First-principles data

Task: estimate the HSE06 at r2SCAN's lattice result for the C_O-C_O complex in α-quartz silicon dioxide (space group P3_221) (C1 geometry, q = -1).
Answer: C-C bond distance at the defect site 1.490 Å